Calculated properties

Formula, Symmetry, Method, Remark, Longitudinal sound velocity v_l (polycrystalline) [km/s], S-wave velocity of the polycrystalline material [km/s], Debye temperature from elastic constants [K], expt.
MoCoSi, F-43m, SevenNet-0 (machine-learned potential), -, 5.483, 1.851, 259.6, -
In3GaSbP3, No. 160, PET-MAD-S 1.6 (machine-learned potential), -, 4.524, 2.482, 276.8, -
cubic barium titanium oxide, No. 221, PET-OMAD-S (machine-learned potential), -, 7.176, 4.227, 600.1, "BaTiO3 (P4mm): longitudinal speed of sound = 5470 m/s (298 K, poled ceramic, along poling axis, constant D (piezoelectrically stiffened)), transverse speed of sound = 2.9 km/s"
Ga6AsN5, No. 157, PET-MAD-S 1.6 (machine-learned potential), -, 6.750, 3.830, 541.0, -
In3Ga3AsSb5, No. 8, PET-OMat-S (machine-learned potential), -, 3.652, 2.054, 214.2, -
cubic aluminium antimonide, -, PBE+D3(BJ), -, 4.793, 2.686, 288.2, "longitudinal speed of sound = 4.85 km/s (298 K), transverse speed of sound = 2.84 km/s, Debye temperature = 295.4 K (zincblende, from elastic constants, referred to 0 K)"
Ga4Al2AsN3P2, No. 5, PET-OMAD-S (machine-learned potential), -, 6.521, 3.639, 486.3, -
antiperovskite Sr3SnO, No. 221, MACE-MPA-0 (machine-learned potential), -, 4.461, 2.770, 301.3, -
zinc blende indium monoarsenide, -, GGA-PBE, "doubtful: the k-mesh, or the interpolation on it, may be too coarse", 3.726, 1.883, 203.1, "longitudinal speed of sound = 4.28 km/s, transverse speed of sound = 2.35 km/s, Debye temperature = 249 K (sphalerite)"
AuGa2 intermetallic, No. 225, SevenNet-l3i5 (machine-learned potential), -, 2.830, 0.659, 82.51, "Debye temperature = 192 K (CaF2 type, calorimetric, from 1.4-4.2 K heat capacity, low-temperature calorimetry)"
Lu2AlGaO6 (lutetium aluminum gallium oxide), No. 146, r2SCAN meta-GGA, -, 5.782, 3.249, 490.0, -
RuFeCoSi, F-43m, MACE-MPA-0 (machine-learned potential), -, 6.704, 3.456, 500.9, -
vacancy-ordered double perovskite cesium hexachlorostannate(IV), No. 225, SevenNet-0 (machine-learned potential), -, 1.819, 0.874, 89.65, -
InGaAlAs3 (indium gallium aluminum arsenide), No. 44, GGA-PBEsol, -, 4.769, 2.670, 304.6, -
Cd4Te2SeS, No. 111, GGA-PBE, -, 3.353, 1.628, 170.9, -
Al7Ga2P3As6, No. 8, PET-MAD-S 1.6 (machine-learned potential), -, 5.894, 3.395, 400.2, -